Computed values

formula; symmetry; system; functional; result
alpha-Zn2BaAs2; -; -; r2SCAN; "average Ba Bader charge 1.36 e; average Zn Bader charge 0.47 e; average As Bader charge -1.15 e"
SrZn3Ti4O12; Im-3; -; r2SCAN; "Pugh's ratio B/G 1.88; longitudinal wave velocity 8.39 km/s; sound velocity v_T (shear mode) 4.68 km/s; Debye sound velocity v_D 5.21 km/s; Debye temperature θ_D 710 K; κ_L,min 2.1 W m⁻¹ K⁻¹"
Y2InSbO7; Imma; -; r2SCAN; "Pugh's ratio B/G 1.88; longitudinal wave velocity 7.02 km/s; sound velocity v_T (shear mode) 3.92 km/s; Debye sound velocity v_D 4.36 km/s; Debye temperature θ_D 554 K; κ_L,min 1.5 W m⁻¹ K⁻¹"
monoclinic Mo2WVNb; P21/m; -; r2SCAN; "imaginary dielectric function ε_2 (interband only) at 0.5 eV 65; imaginary dielectric function ε_2 (interband only) at 0.75 eV 45; imaginary dielectric function ε_2 (interband only) at 1 eV 39; imaginary dielectric function ε_2 (interband only) at 1.25 eV 37; imaginary dielectric function ε_2 (interband only) at 1.5 eV 31; imaginary dielectric function ε_2 (interband only) at 2 eV 27"
trigonal Al2Ga2MgSr; P-3m1; -; r2SCAN; formation energy -0.3 eV per atom
tetragonal SnHg2Rb2I4; I4/mmm; recoil-free γ-ray resonance absorption by tin-119; r²SCAN+rVV10; "δ(Sn) relative to CaSnO3 or SnO2 3.51 mm/s; nuclear quadrupole splitting of Sn 1.03 mm/s; principal EFG component V_zz at the Sn site -12.4 ×10²¹ V/m²; quadrupole asymmetry parameter for tin 0.00"
triclinic C11H11N3O2S; P-1; -; r²SCAN+rVV10; "electron m* at 2° relative to the a axis 1.8 mₑ; electron mass 3° off the c-axis 15 mₑ; electron effective mass m* along a direction tilted 3° from the reciprocal axis b* 41 mₑ"
Sc3HfZr2; Pmmn; -; r2SCAN; "imaginary dielectric function ε_2 (interband only) at 3 eV 12; imaginary dielectric function ε_2 (interband only) at 5 eV 5.8"